amorphous InGaZnO4 of low density (5.24 g/cm³), Ga atom (neighbours O at 1.92, 1.94 and 1.96 Å; nearest metal Zn at 3.09 Å; 1.81 Å from the defect) with the most spin in its sphere at an O vacancy holding one H (charge 0; as H on metal; the missing O was bonded to 2 Ga and 1 Zn; nearest metals Ga at 1.8 Å, Ga at 2.0 Å, Zn at 2.3 Å, In at 3.4 Å and In at 3.9 Å) by HSE06 on r2SCAN geometries (remark: a learned potential made the glass; it may ionize in a larger cell; this form is never the stable one in HSE06) => net s spin on the atom (in its PAW sphere) 0.213 electrons, net p spin on the atom (in its PAW sphere) 0.110 electrons, net d spin on the atom (in its PAW sphere) 0.001 electrons
a-SiO2 with a surface OH coverage of 4.1 per nm², benzoic acid adsorbed, A = 1.45 nm² per cell by transition-state theory on ωB97M-V//r2SCAN+rVV10 (remark: not checked against measurements; one patch of a glass that a learned potential made; the slab has a lower form) => Arrhenius activation energy of molecular desorption (250 °C) 1.32 eV, log10 of the rate constant of molecular desorption in s⁻¹ (150 °C) 3.5, log10 of the rate constant of molecular desorption in s⁻¹ (250 °C) 6.5, log10 of the rate constant of molecular desorption in s⁻¹ (350 °C) 8.5, log10 of the rate constant of molecular desorption in s⁻¹ (450 °C) 10.0